Simulation summary

compound, space group, case, theory, remark, EA [eV]
AlBN2(11-20) slab, R3m, 5.7-Å-thick slab, HSE, -, 2.13
scheelite-type CaMoO4, I41/a, "(101) surface, 9.5 Å film", HISS, -, 1.81
Al3InP3Sb(11-20) slab, R3m, 10.1-Å-thick slab, r2SCAN+D3(BJ), -, 4.37
Ba2MgS2I2, I4/mmm, "(100) surface, 7.4 Å film", vdW-DF3-opt1, -, 2.73
Ge2SSe, P2_1/c, "two-dimensional crystal, 2 layers thick", HSE12, -, 3.17
RhKSe2(11-20) slab, R-3m, 9.6-Å-thick slab, revTPSS, -, 3.41
RuRb2Cl4Br2(100) slab, I4/mmm, 10.7-Å-thick slab, r²SCAN, -, 5.81
PdCsBr3(010) slab, C2/m, 16.1-Å-thick slab, HSE12+SOC, -, 4.19
TiZr3O8(010) slab, Cmmm, 10.2-Å-thick slab, GGA-PBEsol, -, 5.11
Cd2OSe(110) slab, I-42d, 3.9-Å-thick slab, r²SCAN, -, 3.93
SnHfO4(010) slab, P2/c, 11.5-Å-thick slab, GGA-PBEsol, -, 4.48
plumbous iodide, P3m1, "two-dimensional crystal, 3 layers thick", MGGAC, -, 3.51
CaOCl, C2/m, "two-dimensional crystal, 2 layers thick", r2SCAN+D3(BJ)-ATM, -, 4.23
Y4LaAs5(100) slab, C2/m, 11.9-Å-thick slab, BLYP, -, 3.31
MgCd4Se2Te3, R3m, "(11-20) surface, 4.5 Å film", r²SCAN, -, 3.40
CdCu2GeS3Te(010) slab, Cm, 7.9-Å-thick slab, HSE, -, 3.78
BeMgSe2(110) slab, I-42d, 10.0-Å-thick slab, MS1, -, 2.81
HgCd2MgTe4(11-20) slab, P3m1, 9.2-Å-thick slab, GGA-PBEsol, -, 3.90
diyttrium trisulfide(010) slab, Pnma, 3.8-Å-thick slab, HSE, -, 3.33
RbAuS2, P4/mbm, "(101) surface, 14.5 Å film", HSE, -, 2.90
Au2BrI, -, "point defect Cl_I in a sheet, 1-in-9 replacement", r²SCAN, doubtful, 2.89
Bi2Sb2S3Te3, -, "point defect V_Te^{0} (6-fold site) in a sheet, 20-site supercell", GGA-PBEsol, -, 4.68
MgCdSSe, Pmn21, "(110) surface, 10.8 Å film", r²SCAN, -, 3.78
scheelite lutetium orthoniobate(001) slab, I4_1/a, 5.4-Å-thick slab, r²SCAN, -, 3.01